Formula & Theory & Remark & Result \\
\hline
the reaction Mo(CO)2(NO)* → Mo(CO)(NO)* + CO* on Mo(110) & harmonic transition-state theory on rev-vdW-DF2 & this method missed its lab check on barriers; the barrier may be far too high, as the path may not begin at the reactant's lowest pose & log10 of the forward rate constant in s⁻¹ (200 °C) 7.3; log10 of the forward rate constant in s⁻¹ (300 °C) 8.3; log10 of the forward rate constant in s⁻¹ (400 °C) 9.1; log10 of the backward rate constant in s⁻¹ (300 °C, per site at unit coverages) 8.3 \\
step in which adsorbed CH$_{3}$C(O)NCH and adsorbed O react to give adsorbed CH$_{3}$C(O)NC and adsorbed OH on Ru(0001) & harmonic transition-state theory on r²SCAN+rVV10//rev-vdW-DF2 & the same calculation in rev-vdW-DF2 missed its lab check on barriers & log10 of the forward rate constant in s⁻¹ (200 °C, per site at unit coverages) -3.7; log10 of the forward rate constant in s⁻¹ (300 °C, per site at unit coverages) -0.6; log10 of the forward rate constant in s⁻¹ (400 °C, per site at unit coverages) 1.6; log10 of the backward rate constant in s⁻¹ (300 °C, per site at unit coverages) 2.3 \\